First-principles data

At the r²SCAN level, tetragonal FeHfPt2 (space group P4/mmm) shows an imaginary part of the interband dielectric function at 0.5 eV of 14, an imaginary part of the interband dielectric function at 0.75 eV of 17, an imaginary part of the interband dielectric function at 1 eV of 20, an imaginary part of the interband dielectric function at 1.25 eV of 23, an imaginary part of the interband dielectric function at 1.5 eV of 27 and an imaginary part of the interband dielectric function at 2 eV of 30.